Computed values

r2SCAN run on amorphous mixed oxide of indium, gallium and zinc in the atomic proportions 5:1:3, In atom (bonded to 6 O; to 5 O without the defect; 2.69 Å from the defect) at interstitial H (charge +1; as a hydroxyl; nearest metals Zn at 2.3 Å, In at 2.6 Å, In at 2.7 Å, In at 2.8 Å and In at 2.9 Å) (remark: not checked against measurements; a learned potential made the glass; without the cell's charged background, about 0.2 eV higher per unit of positive charge; with the core hole its sign may differ) finished: initial-state contribution to the In 1s binding energy shift from the average over In atoms in the defect-free film = 0.11 eV, initial-state In 1s core-level binding energy shift relative to the same atom in the defect-free structure = -0.05 eV
PBEsol ΔSCF on r2SCAN+rVV10 geometries run on bare Si(100), with buckled dimers (p(2×2)), C atom (bonded to H and 2 C, and to Si of the surface; one of 4 alike) of intact adsorbed benzene, coverage 0.85 per nm² (remark: not checked against measurements) finished: core-level C 1s binding-energy shift (relative to C bonded to H and 2 C in gaseous C6H6) = -1.05 eV
r2SCAN run on O vacancy in monoclinic HfO2(010) stack with TiN(001) electrodes and 3.7 extra O per nm², 4.3 Å from the electrode's outer plane at interface 2, in the monoclinic HfO2, at a site bonded to 4 Hf, 9.4×10¹³ per cm² (remark: one site in one model) finished: number of electrons donated to the metal gate by the defect, Bader partitioning = 1.01, shortest distance between Hf atoms across the vacancy = 3.74 Å
CCSD(T)//ωB97X-D3(BJ) run on vapor-phase conversion of TaCl5 and SiCl3 into TaCl4 and SiCl4 by an abstraction mechanism (remark: the same calculation in ωB97M-V missed its lab check on transition metals' reaction enthalpies; strong spin-orbit coupling is left out) finished: Δ_rH(298 K) = -105.1 kJ/mol
r2SCAN run on amorphous mixed oxide of indium, gallium and zinc in the atomic proportions 1:1:4, O atom (bonded to 3 Ga; 3.19 Å from the defect) at an O vacancy (charge 0; the missing O was bonded to 1 In, 1 Ga and 1 Zn; nearest metals Ga at 1.4 Å, Zn at 1.5 Å, In at 2.8 Å, Ga at 3.3 Å and Zn at 3.5 Å) (remark: such values missed their lab check; a learned potential made the glass) finished: ¹⁷O quadrupole coupling C_Q (eQV_zz/h) = 4.84 MHz, η (EFG) = 0.20
HSE06 on r2SCAN geometries run on amorphous mixed oxide of indium, gallium and zinc in the atomic proportions 3:1:2, Ga atom (bonded to 4 O at 1.85 to 1.91 Å), defect-free, quenched sample 3 (remark: such values missed their lab check; a learned potential made the glass; the sign means little, as η is near 1) finished: ⁷¹Ga quadrupolar coupling constant C_Q = 12.9 MHz
transition-state theory on rev-vdW-DF2//r2SCAN+rVV10 run on clean platinum (111) surface, reaction [C6H15O3Si]* + Hf(NMe2)4 → NMe2* + [C6H15O3Si]Hf(NMe2)3* (Hf(NMe2)4 = tetrakis(dimethylamido)hafnium) at a full inhibitor layer of trimethoxy(propyl)silane (bound by Si(nPr)(OMe)3 → SiC6H15O3* + ½ H2; 1.8 per nm²), 1.67 nm² cell, gas at 10 Pa (remark: not checked against measurements; an unconfirmed saddle; the product can fall back, so it assumes a further step that takes 1 s; with estimated vibrations) finished: log10(r_net / s⁻¹) per site at 150 °C, competing reactions neglected = -18.9, log10(r_net / s⁻¹) per site at 250 °C, competing reactions neglected = -18.8, log10(r_net / s⁻¹) per site at 350 °C, competing reactions neglected = -18.7
rev-vdW-DF2 run on Sc(N(CH3)2)2 adsorbed on Al/Sc-terminated Al3Sc(111) (remark: this method missed its lab check) finished: ΔE_form (ref. Sc(s), CH4(g), NH3(g), H2(g)) = 1.09 eV
r2SCAN+rVV10 run on AlN (wurtzite), In content 16.7% of cation sites, (0001) film at -3% biaxial strain, one quasi-random Al40In8N48 cell, single domain (remark: this method missed its lab check) finished: d33,f (clamped film, out-of-plane) = 2.08 pm/V
LAK on r2SCAN geometries run on non-crystalline InGaZnO4, O atom (bonded to 4 In at 2.09 to 2.20 Å), defect-free, quenched sample 2 (remark: such values missed their lab check; a learned potential made the glass) finished: ¹⁷O quadrupole coupling C_Q (eQV_zz/h) = -1.61 MHz
LAK ΔSCF on r2SCAN geometries run on amorphous In-Ga-Zn oxide (In:Ga:Zn = 2:1:1), nearest metal to an H on metal at interstitial H (charge -1) (remark: not checked against measurements; a learned potential made the glass; without the cell's charged background, about 0.2 eV higher per unit of positive charge; some sites include a lasting rearrangement of the glass; most sites probably have a lower form) finished: lowest shift in In 3d core-electron binding energy (ΔCEBE) among 10 indium sites, measured from the indium mean in the defect-free film = -0.54 eV, In 3d BE shift vs. the defect-free film's In mean (highest of 10 sites occupied by In) = 0.28 eV, mean core-level binding-energy shift ΔE_B of In 3d (3 sites bonded to 4 O and 1 H, zero at the In average of the defect-free film) = -0.32 eV, mean core-level binding-energy shift ΔE_B of In 3d (6 sites bonded to 5 O and 1 H, zero at the In average of the defect-free film) = -0.17 eV, mean Zn 2p core-level binding-energy shift over 10 Zn sites (relative to the Zn mean in the defect-free film) = -0.13 eV, lowest shift in Zn 2p core-electron binding energy (ΔCEBE) among 10 zinc sites, measured from the zinc mean in the defect-free film = -0.57 eV
RPBE + defect scattering theory run on rhodium silicide (space group Pnma, no. 62), W on the Rh site (W_Rh) (remark: not checked against measurements; only the initial slope, as a whole at.% may add far less) finished: direction-averaged residual resistivity per atomic percent in the dilute limit = 287 μΩ cm per at.%
r2SCAN-D4//ωB97X-D3(BJ) run on insertion reaction ScCl3 + SiCl2 → Sc(SiCl3)Cl2 in the gas phase (remark: the same calculation in ωB97M-V missed its lab check on transition metals' reaction enthalpies) finished: Δ_rH(298 K) = -97.3 kJ/mol
RPBE ΔSCF on r2SCAN+rVV10 geometries run on bare Ir(111), C atom (in C8H13Pt; bonded to H, 2 C and Pt; one of 2 alike) of the adsorbed product of the step Pt(MeCp)Me3 → Pt(MeCp)Me2* + Me*, coverage 0.98 per nm² (remark: not checked against measurements; the product may have lower forms) finished: core-level C 1s binding-energy shift (relative to C bonded to H, 2 C and Pt in gaseous Pt(MeCp)Me3, 1.43, 1.43 and 2.33 Å from its heavy neighbours, after adding the adsorbate-free surface's work function) = -0.49 eV
RPBE ΔSCF on r2SCAN+rVV10 geometries run on bare C54-phase TiSi2(001), Cl atom (bonded to 2 Ti of the surface) of adsorbed atomic Cl, coverage 0.64 per nm² (remark: its lab check passed, but had no case like this; the thin slab distorts; the surface is metastable, as it has a lower form; includes a rearrangement of the slab; a bond of the surface opens) finished: Cl 2p3/2 binding energy (referenced to the Fermi level, calibrated to one measured line) = 198.75 eV
PBE0-D3(BJ) run on gas-phase reaction HfF4(AsH3) → HfF4 + AsH3 finished: length of the Hf-As bond to the dissociating ligand before dissociation = 3.067 Å, sum of Wiberg-Mayer bond orders to the leaving ligand = 0.27, relaxed force constant of the dissociating bond = 29 N/m, Bader charge of the leaving ligand in the reactant = 0.09 e, D_e to unrelaxed fragments = 53 kJ/mol
r2SCAN with HSE06 band edges run on hexagonal La2O3 (space group P-3m1), interstitial Ru, with the pure elements as reservoirs (remark: a lower state may be missing; not checked against measurements) finished: formation energy ΔE_f with the Fermi level at the center of the bandgap = 3.24 eV, preferred defect charge q with the electron chemical potential at mid-gap = 2 e
ωB97M-V//ωB97X-D3(BJ) run on gas-phase dissociation AlMe(OtBu) → AlMe + OtBu (remark: not checked against measurements) finished: 0 K bond dissociation energy = 3.28 eV
optB86b-vdW run on antiparallel bilayer of CdI2-type ZnCl2 on H-MoTe2 sliding from AbA BaC to AbA CbA stacking, sites lettered from the bottom, anions in capitals, strained to a common lattice (remark: not checked against measurements) finished: in-plane lattice constant = 3.526 Å, change in the electrostatic potential jump, upper minus lower vacuum = 5.7 mV, reversible 2D polarisation P_⊥ (half the absolute change in perpendicular dipole moment per unit area) = 0.025 pC/m
rev-vdW-DF2 run on atomic P surface species on the Al-terminated (110) face of Al3Ta (remark: this method missed its lab check) finished: ΔE_f [PH3(g)/H2(g) reference] = -0.92 eV
RPBE//rev-vdW-DF2 run on CF2(ads) → CF(ads) + F(ads) on the W(110) surface (remark: not checked against measurements) finished: ΔE_rxn (species adsorbed separately) = -2.46 eV
r2SCAN+rVV10 run on (benzene)(1,3-cyclohexadiene)ruthenium adsorbed on amorphous SiO2 with 2.1 OSiMe3 and 2.1 OH per nm², coverage 0.69 per nm², intact (remark: one small patch, and a learned potential made the glass; the surface is metastable, as it has a lower form) finished: shortest nonbonded H···O distance between adsorbate H and surface O = 2.64 Å, largest change in Ru-C bond length on adsorption = 0.038 Å, maximum adsorption-induced C–C bond length change = 0.015 Å
ωB97X-D3(BJ) run on gaseous ReO2Cl⁻, doublet, anion of: chlorodioxorhenium finished: distance from the rhenium centre to a ligand oxygen atom = 1.712 Å, r(Re-Cl) = 2.308 Å, angle subtended at Re by Cl and O = 118 °, O-Re-O bond angle = 124 °
rev-vdW-DF2 run on reaction Ru(CH3)Cp(CO)2* + O* → Ru(CH3)(CO)2* + cyclo[CH(O)CHCHCHCH]* on Ru(0001) (remark: this method missed its lab check; only an estimate, as no saddle converged) finished: activation energy relative to the separately adsorbed reactants = 1.91 eV
r2SCAN run on Mo3Al8 (space group C2/m, no. 12), Mo vacancy defect (Vac_Mo), cell with β = 101° (remark: this method missed its lab check on diffusion in compounds; a lower path may exist; uses lower magnetic states in which it wasn't relaxed) finished: migration energy E_m (∥ b) = 3.81 eV, Q_b (formation plus migration), stoichiometric composition at 300 °C = 5.68 eV, migration barrier along the b axis relative to the lowest metastable state on the path = 3.46 eV, migration barrier along c = 4.55 eV, activation enthalpy for diffusion parallel to c, ΔH_f + ΔH_m, at stoichiometry and 300 °C = 6.42 eV
PBE0-D3(BJ) run on gaseous NiI2 finished: dipole moment = 0.01 D, orbital energy of the HOMO = -7.96 eV, calculated E_LUMO − E_HOMO = 3.51 eV, zero-point vibrational energy (ZPVE) = 3.7 kJ/mol, S°(298 K) = 319 J/(mol K), strongest infrared absorption peak, harmonic wavenumber = 355 cm^-1
PBEsol run on wurtzite AlN with silicon substituted on 12.5% of cation sites and a compensating cation-vacancy concentration of 4.17% of cation sites, stress-free, one quasi-random Al40Si6N48 cell finished: clamped static relative permittivity perpendicular to the c axis = 8.48, static dielectric constant parallel to c at constant strain, ε_∥^S = 10.18
LDA on r2SCAN+rVV10 geometries run on a free-standing (100) film of 8 cation layers cut from tetragonal (P42/nmc) Hf0.5Zr0.5O2, indexed on a 3.6 × 3.6 × 5.2 Å cell, Hf and Zr in alternate planes, with 1 × (O replaced by 2 F) on each face per 37 Å² cell (remark: not checked against measurements) finished: bulk energy difference ΔE, parent phase minus monoclinic (P21/c) phase = 84.5 meV per cation
scalar-relativistic Hartree-Fock run on single gas-phase pair of neutral Cl and As atoms, lowest electronic state found, relative to the separate atoms (remark: not checked against measurements) finished: V(r = 1.1 Å) = 66.26 eV, V(r = 1.2 Å) = 42.94 eV, V(r = 1.3 Å) = 27.02 eV, V(r = 1.4 Å) = 16.37 eV, V(r = 1.5 Å) = 9.367 eV, V(r = 1.6 Å) = 4.835 eV
ωB97X-D3(BJ) run on gaseous HfCl4(OH2), name: aquatetrachlorohafnium finished: energy of zero-point vibrations = 0.813 eV, lowest harmonic frequency = 59 cm^-1, highest harmonic frequency = 3904 cm^-1
r2SCAN run on amorphous In-Zn oxide (In:Zn = 1:5), Zn atom (bonded to 4 O; 3.15 Å from the defect) at an O vacancy (charge 0; the missing O was bonded to 3 In; nearest metals In at 1.8 Å, In at 1.9 Å, In at 2.3 Å, Zn at 3.1 Å and Zn at 3.2 Å) (remark: not checked against measurements; a learned potential made the glass; with the core hole its sign may differ) finished: initial-state contribution to the Zn 1s binding energy shift from the average over Zn atoms in the defect-free film = 0.27 eV, initial-state Zn 1s core-level binding energy shift relative to the same atom in the defect-free structure = 0.08 eV
r2SCAN with HSE06 band edges run on tetragonal germanium dioxide, P on the Ge site (P_Ge), with the pure elements as reservoirs (remark: not checked against measurements) finished: formation energy ΔE_f with the Fermi level at the center of the bandgap = -0.33 eV, preferred defect charge q with the electron chemical potential at mid-gap = 1 e